HSE06 ΔSCF on r2SCAN+rVV10 geometries run on α-cristobalite SiO2(101) with 4.9 single silanols per nm², Hf atom (in a molecule with no bond to the surface; bonded to 2 Cl and 10 C) of intact adsorbed HfCp2Cl2, coverage 0.61 per nm² (remark: its lab check passed, but had no case like this; its calibration, in a metal, may not carry over; less sure for a transition metal in a compound) finished: Hf 4f7/2 core ionization energy (relative to the vacuum level of the surface with no adsorbate, calibrated using one experimental peak) = 22.15 eV
r2SCAN with half a core hole run on non-crystalline In–Ga–Zn oxide with [In]:[Ga]:[Zn] = 1:4:1, O atom (neighbours Ga at 1.86 Å (which has 5 O), Ga at 2.05 Å (5 O), In at 2.13 Å (5 O); 1.92 Å from the defect) at an O vacancy (charge +2; the missing O was bonded to 3 Ga; nearest metals Ga at 1.8 Å, Ga at 2.1 Å, Ga at 2.3 Å, In at 2.8 Å and Ga at 3.3 Å), broadening width 1 eV, energies corrected to reproduce the experimental peak in ZnO (remark: not checked against measurements; a learned potential made the glass; includes a lasting rearrangement of the glass) finished: O K-edge XANES peak height (absolute cross section, peak 1 of 3) = 1.18 Mb, maximum cross-section σ_max of O K-edge absorption peak 2 of 3 = 0.82 Mb, O K-edge NEXAFS cross section at the 3rd of 3 maxima = 0.49 Mb
harmonic transition-state theory on r2SCAN+rVV10//rev-vdW-DF2 run on reaction OH* → H* + O* on Ru/Si-terminated CsCl-type RuSi(110) precovered with 10.3 O per nm², periodic surface cell of 0.97 square nanometres (remark: the same calculation in rev-vdW-DF2 missed its lab check on clean surfaces' barriers; the surface itself rearranges; the layer rearranges into a lower form than its reference; the layer has a lower arrangement that the search missed; counts from the reactant's rearranged layer; may include a further rebuilding of the surface; the barrier may be too low, as DFT didn't follow the whole path) finished: decadic logarithm of the forward rate coefficient in s⁻¹ at 200 °C = 2.8, decadic logarithm of the forward rate coefficient in s⁻¹ at 300 °C = 4.5, decadic logarithm of the forward rate coefficient in s⁻¹ at 400 °C = 5.7
B3LYP-D4/C-PCM run on the second intermediate in the aqueous oxidation of the Si-Si bond of Si(SiH3)F2-SiH3 (a cluster model of silicon) by H2O2, 1 further explicit water, etchant at 1 mol/L, multistep oxidation; at this point: adduct finished: r(Si–Si_leaving) = 2.358 Å, new Si–O bond length = 1.818 Å, angle of the new bond relative to the bond to the leaving group = 97 degrees
PBEsol run on Ce-doped monoclinic Hf0.5Zr0.5O2 (P21/c) with 12.5% of cation sites substituted, epitaxially strained to the (001) plane of the polar phase at 0% biaxial strain, in its own lowest-energy orientation, single Hf14Zr14Ce4O64 SQS (remark: not checked against measurements) finished: energy relative to the polar orthorhombic Pca2_1 film = -22.1 meV per formula unit
r2SCAN+rVV10 run on Si(111), with one H on each top Si atom, etch step (*Si)2Si(OH)2 + OH(g) → (*Si)Si(OH)3 + *Si• (OH• breaking the Si-Si back bond; once the site has reacted with 1 H2O), 1.15 nm² cell (remark: the path was followed in a higher electronic state) finished: zero-point correction to ΔEr, infinitely separated reactants to product = 0.12 eV
HSE06 run on a C dangling bond (backed by three Si, a C adatom over a second-layer C) with B in place of the C near the interface of SiO2 on the polar faces of 4H-SiC, 0.4 Å into the amorphous SiO2 from interface 1, the Si face, (0001), of 4H-SiC against SiO2 (remark: one site in one model) finished: total spin magnetisation in charge state 0 = 0.00 Bohr magnetons, nearest-neighbour distance of the B atom (B–C), q = 0 = 1.821 Å, IAO atomic charge of B for the defect in charge state 0 = -0.57 e
harmonic transition-state theory on RPBE//rev-vdW-DF2 run on the reaction CCCC(CF2)O* → CCCC(CF)O* + F* on Al/Cu-terminated θ-CuAl2(101) (remark: the surface itself rearranges) finished: decadic logarithm of the forward rate coefficient in s⁻¹ at 200 °C = 5.7, decadic logarithm of the forward rate coefficient in s⁻¹ at 300 °C = 6.8, decadic logarithm of the forward rate coefficient in s⁻¹ at 400 °C = 7.6, log10 of the reverse rate constant in s⁻¹ at 300 °C, per site at unit coverages = -2.1
r2SCAN+rVV10 run on Lu-doped polar orthorhombic ZrO2 (Pca2₁) with Lu on 6.25% of cation sites and charge-compensating vacancies on 1.56% of O sites, ε = -2% (biaxial), (111) film, Zr30Lu2O63 SQS supercell, uniform P reversal along the tetragonal-mediated path (remark: not checked against measurements) finished: ΔE(reversed − initial), same dopant site occupancy = 8.5 meV per formula unit, spontaneous polarization Ps (half the switched charge along c) = 51.7 μC/cm2, out-of-plane spontaneous polarisation = 30.8 μC/cm2
r2SCAN run on non-crystalline In–Ga–Zn oxide with [In]:[Ga]:[Zn] = 2:1:3, O atom (bonded to 1 In and 2 Zn; 3.71 Å from the defect) at interstitial H (charge -1; as H on metal; nearest metals Ga at 1.6 Å, In at 2.1 Å, In at 2.9 Å, Zn at 3.4 Å and Ga at 3.7 Å) (remark: not checked against measurements; a learned potential made the glass; usually not the lowest form at this charge; includes a lasting rearrangement of the glass; without the cell's charged background, about 0.2 eV higher per unit of positive charge; with the core hole its sign may differ) finished: O 1s binding energy shift in the initial-state approximation, relative to the O mean in the pristine film = -0.35 eV, change in the atom's initial-state O 1s binding energy on introducing the defect = -0.02 eV
HSE06+D3(BJ) run on a W vacancy near the interface of h-BN on monolayer WSe2, 3.2 Å into the monolayer WSe2 from interface 2, at a site bonded to 6 Se (remark: one site in one model; includes a wider rearrangement of the stack; the carrier is trapped on other atoms nearby; not converged with the cell's size; this method missed its lab check) finished: effective correlation energy U_eff at charge state 0 = 0.60 eV, effective correlation energy U_eff at charge state -1 = 0.63 eV, effective correlation energy U_eff at charge state -2 = 0.67 eV
RPBE run on H diffusion along the coincidence interface of Ru(0001) with β-Si3N4(0001), surface cell ratio 25:3, misorientation 30°, ε1 = 2.6% and ε2 = 2.6% in Si3N4 (remark: the same calculation in r2SCAN missed its lab check; an idealized interface) finished: relative energy of substitutional H, referenced to the most stable H state there = 1.26 eV, relative energy of interstitial H, referenced to the most stable H state there = 0.00 eV